Simulation summary

Q: What does HSE give for BaGa₂As₂ (P2₁/c)?
A: The theoretical direct band gap is 1.85 eV and the theoretical band gap in the presence of spin-orbit coupling is 1.73 eV.

Q: What does HSE give for C17H12FN3OS2 (P-1)?
A: The theoretical direct band gap is 3.81 eV and the theoretical band gap in the presence of spin-orbit coupling is 3.80 eV.

Q: What does HSE give for Ca₂HgO₂Cl₂ (C2/m)?
A: The theoretical direct band gap is 5.10 eV, the theoretical band gap in the presence of spin-orbit coupling is 4.91 eV and the theoretical direct band gap with SOC is 5.09 eV.

Q: What does HSE give for K₃CeTm₃S₈ (R-3m) (remark: 4f levels left out)?
A: The theoretical direct band gap is 2.58 eV.